With r2SCAN, we obtain for the (S_N + N_i) complex in AlN (aluminum nitride) (charge 0, Cs symmetry, local vibrational mode: the 2nd highest of 2) (remark: may lie within the host's longitudinal optical band) a kinetic energy distribution (KED) fraction for the N atom in the defect of 0.65, a proportion of the vibrational mode's kinetic energy carried by an Al neighbour 1.80 Å away from the N of the defect (greater share of 2 such neighbours) of 0.10, a kinetic energy distribution (KED) fraction for the more weakly contributing of 2 Al atoms located 1.80 Å from the defect N of 0.10 and a vibration angle of the defect's N atom with respect to the c-axis of 82 degrees.